NiCoSi (space group Pnma)
functional: r²SCAN
mean Bader charge (Co): -0.07 e
mean Bader charge (Ni): -0.41 e
mean Bader charge (Si): 0.48 e

PaKRb<sub>2</sub>F<sub>8</sub> (space group I-4m2)
functional: r²SCAN
mean Bader charge (Rb): 0.92 e
mean Bader charge (K): 0.91 e
mean Bader charge (Pa): 3.29 e
mean Bader charge (F): -0.75 e

BiRhY (space group F-43m)
functional: r²SCAN
mean Bader charge (Y): 1.69 e
mean Bader charge (Rh): -1.24 e
mean Bader charge (Bi): -0.45 e

CoCaGe<sub>3</sub> (space group Cmmm)
functional: r²SCAN
mean Bader charge (Ca): 1.39 e
mean Bader charge (Co): -0.43 e
mean Bader charge (Ge): -0.32 e

Sc4Pd2CuAg (space group R-3m)
functional: r²SCAN
mean Bader charge (Sc): 1.56 e
mean Bader charge (Pd): -1.84 e
mean Bader charge (Cu): -1.29 e
mean Bader charge (Ag): -1.28 e

TiPd12Ag3 (space group P4/mmm)
functional: r²SCAN
mean Bader charge (Ti): 1.62 e
mean Bader charge (Pd): -0.17 e
mean Bader charge (Ag): 0.15 e

MoAg<sub>2</sub>TlCl<sub>6</sub> (space group R-3)
functional: r²SCAN+U+rVV10
mean Bader charge (Tl): 0.78 e
mean Bader charge (Ag): 0.61 e
mean Bader charge (Mo): 1.76 e
mean Bader charge (Cl): -0.62 e

Ag<sub>2</sub>LaSr (space group Amm2)
functional: r²SCAN
mean Bader charge (Sr): 1.29 e
mean Bader charge (La): 1.28 e
mean Bader charge (Ag): -1.29 e

Sb<sub>4</sub>PTe<sub>7</sub> (space group P-3m1)
functional: r²SCAN+rVV10
mean Bader charge (Sb): 0.55 e
mean Bader charge (P): -0.11 e
mean Bader charge (Te): -0.30 e

La8In3Ga (space group Cmc21)
functional: r²SCAN
mean Bader charge (La): 0.89 e
mean Bader charge (In): -1.79 e
mean Bader charge (Ga): -1.79 e

Cs<sub>4</sub>SiS<sub>4</sub> (space group P4<sub>2</sub>/nmc)
functional: r²SCAN+rVV10
mean Bader charge (Cs): 0.80 e
mean Bader charge (Si): 2.65 e
mean Bader charge (S): -1.46 e

Ta8Au (space group I4/mmm)
functional: r²SCAN
mean Bader charge (Ta): 0.20 e
mean Bader charge (Au): -1.58 e

HfTiN (space group P3m1)
functional: r²SCAN
mean Bader charge (Hf): 0.89 e
mean Bader charge (Ti): 1.15 e
mean Bader charge (N): -1.93 e

Ga<sub>3</sub>Sr<sub>3</sub>Ge<sub>2</sub>SbO<sub>14</sub> (space group P321)
functional: r²SCAN
mean Bader charge (Sr): 1.68 e
mean Bader charge (Ga): 1.97 e
mean Bader charge (Ge): 2.41 e
mean Bader charge (Sb): 3.08 e
mean Bader charge (O): -1.35 e

La4YSe5 (space group I4/m)
functional: r²SCAN+rVV10
mean Bader charge (La): 1.51 e
mean Bader charge (Y): 1.76 e
mean Bader charge (Se): -1.56 e

C<sub>21</sub>H<sub>10</sub>BrClMnNO<sub>4</sub> (space group P-1)
functional: r²SCAN+rVV10
mean Bader charge (N): -1.28 e
mean Bader charge (H): 0.09 e
mean Bader charge (Mn): 1.22 e
mean Bader charge (C): 0.23 e
mean Bader charge (O): -1.19 e
mean Bader charge (Br): -0.58 e

Cs4AcU3Se8 (space group R-3m)
functional: r²SCAN+rVV10
mean Bader charge (Cs): 0.77 e
mean Bader charge (Ac): 1.98 e
mean Bader charge (U): 1.85 e
mean Bader charge (Se): -1.32 e

WNa<sub>6</sub>P<sub>4</sub> (space group P6<sub>3</sub>mc)
functional: r²SCAN
mean Bader charge (Na): 0.83 e
mean Bader charge (W): 1.06 e
mean Bader charge (P): -1.51 e

GaPoI (space group Pnnm)
functional: r²SCAN+rVV10
mean Bader charge (Ga): 0.60 e
mean Bader charge (Po): -0.15 e
mean Bader charge (I): -0.45 e

PaLiBr<sub>6</sub> (space group C2)
functional: r²SCAN+rVV10
mean Bader charge (Li): 0.91 e
mean Bader charge (Pa): 2.43 e
mean Bader charge (Br): -0.56 e

Al<sub>8</sub>AgY<sub>3</sub> (space group R3m)
functional: r²SCAN
mean Bader charge (Y): 1.42 e
mean Bader charge (Ag): -0.46 e
mean Bader charge (Al): -0.48 e

TaCaO<sub>2</sub>N (space group Pmc2<sub>1</sub>)
functional: r²SCAN
mean Bader charge (Ca): 1.58 e
mean Bader charge (Ta): 2.83 e
mean Bader charge (O): -1.38 e
mean Bader charge (N): -1.65 e

C17H14N4OS (space group P-1)
functional: r²SCAN+rVV10
mean Bader charge (C): 0.25 e
mean Bader charge (H): 0.08 e
mean Bader charge (O): -1.23 e
mean Bader charge (N): -1.06 e
mean Bader charge (S): 0.14 e

La3Ni8Cu (space group R3m)
functional: r²SCAN
mean Bader charge (La): 1.20 e
mean Bader charge (Ni): -0.43 e
mean Bader charge (Cu): -0.16 e

Sn<sub>2</sub>Rh<sub>2</sub>La (space group P4/nmm)
functional: r²SCAN
mean Bader charge (La): 1.61 e
mean Bader charge (Rh): -1.01 e
mean Bader charge (Sn): 0.20 e

NbRuIrZn (space group F-43m)
functional: r²SCAN
mean Bader charge (Nb): 1.50 e
mean Bader charge (Ru): -0.59 e
mean Bader charge (Ir): -1.29 e
mean Bader charge (Zn): 0.39 e

Al<sub>2</sub>Pt<sub>9</sub>Hf (space group P4/mmm)
functional: r²SCAN
mean Bader charge (Hf): 1.99 e
mean Bader charge (Pt): -0.69 e
mean Bader charge (Al): 2.13 e

PtNi<sub>3</sub>Te<sub>8</sub> (space group C2/m)
functional: r²SCAN+rVV10
mean Bader charge (Ni): 0.08 e
mean Bader charge (Pt): -0.47 e
mean Bader charge (Te): 0.03 e

CuZnTiP<sub>3</sub>O<sub>12</sub> (space group R3c)
functional: r²SCAN
mean Bader charge (Cu): 1.63 e
mean Bader charge (Zn): 1.48 e
mean Bader charge (Ti): 2.44 e
mean Bader charge (P): 3.90 e
mean Bader charge (O): -1.44 e

PtIrCaSi<sub>2</sub> (space group I-4m2)
functional: r²SCAN
mean Bader charge (Ca): 1.40 e
mean Bader charge (Ir): -1.38 e
mean Bader charge (Pt): -1.36 e
mean Bader charge (Si): 0.67 e

LaPaGe2O8 (space group I-4m2)
functional: r²SCAN
mean Bader charge (La): 2.25 e
mean Bader charge (Pa): 3.11 e
mean Bader charge (Ge): 2.45 e
mean Bader charge (O): -1.28 e

GaPd<sub>5</sub>Mg<sub>2</sub>Si<sub>2</sub> (space group P4/mbm)
functional: r²SCAN
mean Bader charge (Mg): 1.64 e
mean Bader charge (Pd): -0.92 e
mean Bader charge (Ga): 0.42 e
mean Bader charge (Si): 0.46 e